First-principles data

Task: estimate the r2SCAN+rVV10 with HSE06 band edges result for fluorine at the oxygen position in C17H15N3O4S [P-1, No. 2] (crystallographic site 2i, (x, y, z) = (0.48, 0.56, 0.74)).
Answer: zero-phonon line energy E_ZPL for capture of an electron by the defect with charge +1 2.43 eV, dFC (electron capture, initial charge state +1) 0.34 eV, mean energy of the phonons coupled to electron capture by a center of charge +1 106 meV, free-to-bound emission peak (radiative electron capture, initial q = +1) 2.09 eV and emission linewidth at 300 K for electron capture by the +1 charge state 0.46 eV

Task: estimate the r2SCAN + spin-orbit coupling result for CrCoRh6 [P4/mmm, No. 123].
Answer: orbital magnetic moment of chromium with spins along c 0.012 μB and Cr orbital magnetic moment (spin quantization axis along a) 0.012 μB

Task: estimate the r2SCAN+rVV10 result for the 197Au Mössbauer spectrum of RbAuI2Cl2 [P21/c].
Answer: electric quadrupole splitting at the gold nucleus 1.08 mm/s, EFG Vzz (Au) 9.56 ×10²¹ V/m² and Au-site field-gradient asymmetry parameter 0.62

Q: What does r2SCAN with HSE06 band edges give for Mn on Ti's site in BaTi5O11 [P21/c] (site 4e at 0.49 0.17 0.07)?
A: The ε(1+/0) − Ev is 0.91 eV, the Ec − ε(1+/0) is 3.37 eV, the ε(0/1−) − Ev is 3.03 eV and the Ec − ε(0/1−) is 1.25 eV.

Task: estimate the DFT (r2SCAN) result for Ca5Ge2As [I4/mcm].
Answer: number of electrons in occupied 4p states per As atom 4.9 and occupied As 4p band centre relative to the VBM -2.46 eV

Q: What does HSE06 + spin-orbit coupling give for valence-band holes in LiYSiO4 [P2_1/c, No. 14]?
A: The peak relaxation-time-normalized power factor at 600 K is 12 ×10¹⁰ W/(m K² s) and the peak relaxation-time-normalized power factor at 900 K is 15 ×10¹⁰ W/(m K² s).

Q: What does DFT (r2SCAN) give for SrAuAl6 [P4/mmm]?
A: The EFG Vzz (Au) is 2.66 ×10²¹ V/m², the Au-site field-gradient asymmetry parameter is 0.00, the Au quadrupolar coupling magnitude is 35.1 MHz and the highest pure quadrupole resonance frequency of gold is 17.6 MHz.

Task: estimate the DFT (r2SCAN) result for the Mössbauer hyperfine parameters of 197Au in Ag2Au3F6 [R-3c, No. 167].
Answer: electric quadrupole splitting at the gold nucleus -0.97 mm/s, EFG Vzz (Au) -9.10 ×10²¹ V/m² and Au-site field-gradient asymmetry parameter 0.02

Q: What does hybrid DFT (HSE06) give for Cs2LiMn(CN)6 [C2/m]?
A: The theoretical band gap is 2.4 eV.

Q: What does DFT (r2SCAN) give for the 197Au Mössbauer spectrum of MnAuZn3 [Cmcm]?
A: The electric quadrupole splitting at the gold nucleus is 0.81 mm/s, the EFG Vzz (Au) is 7.66 ×10²¹ V/m² and the Au-site field-gradient asymmetry parameter is 0.09.

Task: estimate the r2SCAN + spin-orbit coupling result for Sc4MnAg3 [P4/mmm, No. 123].
Answer: orbital magnetic moment of manganese with spins along c 0.014 μB and Mn orbital magnetic moment (spin quantization axis along a) 0.012 μB

Q: What does r2SCAN + spin-orbit coupling give for ScCoP [Pnma]?
A: The magnetocrystalline anisotropy K is 0.036 MJ/m³ and the anisotropy field Ba is 0.36 T.

Task: estimate the DFT (r2SCAN) result for AgPd(SO4)2 [C2/m] (at 300 K).
Answer: median τph (heat carriers, highest-κ direction) 1.5 ps

Q: What does r2SCAN+rVV10 give for the CaMoO4(001) (scheelite structure)/Sb(0001) interface (remark: this method failed a lab check: a work of adhesion's change between two substrates)?
A: The angle of contact is 72 deg.

Task: estimate the r2SCAN+rVV10 with HSE06 band edges result for a Sr4P2O(001)/Bi4Ge3O12(100) stack (remark: this method missed its lab check).
Answer: conduction band offset ΔEc (positive if lower in Bi4Ge3O12) 0.09 eV

Task: estimate the r2SCAN+rVV10 shifted to the HSE06 gap result for C12H7NO3 [P-1, No. 2].
Answer: Abbe no. 7.1

Task: estimate the DFT (r2SCAN) result for a K contact on InGaP2(110).
Answer: interfacial energy γ -0.17 J/m²

Task: estimate the r2SCAN + spin-orbit coupling result for Cs4KLiFe2F12 [R-3m].
Answer: orbital magnetic moment of iron with spins along c 0.012 μB and Fe orbital magnetic moment (spin quantization axis along a) 0.012 μB

Task: estimate the r2SCAN+U+rVV10 shifted to the HSE06 gap result for Mo2OCl8 [C2/m].
Answer: direct absorption edge (α = 10 μm⁻¹) 1.48 eV and coefficient of direct absorption for 589 nm light 15 per μm

Task: estimate the r2SCAN + spin-orbit coupling result for HfCrIn5 [P4/mmm, No. 123].
Answer: magnetocrystalline anisotropy K -0.13 MJ/m³ and MAE -0.13 meV per magnetic atom

Task: estimate the r2SCAN + spin-orbit coupling result for NiPd14Pt [Amm2, No. 38].
Answer: orbital magnetic moment of platinum with spins along c 0.178 μB and Pt orbital magnetic moment (spin quantization axis along a) 0.169 μB

Q: What does DFT (r2SCAN) give for Sr2AuZn4Al3 [P-4m2, No. 115]?
A: The Au quadrupolar coupling magnitude is 176 MHz and the highest pure quadrupole resonance frequency of gold is 87.9 MHz.

Task: estimate the hybrid DFT (HSE06) result for CsTeF6 [R-3m, No. 166].
Answer: magnitude of the largest Te magnetic moment within atomic spheres 0.15 μB and magnitude of the largest F magnetic moment within atomic spheres 0.12 μB

Q: What does DFT (r2SCAN) give for Y2PdPt [P2_1/m, No. 11]?
A: The EFG Vzz (Pt) is -19.5 ×10²¹ V/m² and the Pt-site field-gradient asymmetry parameter is 0.71.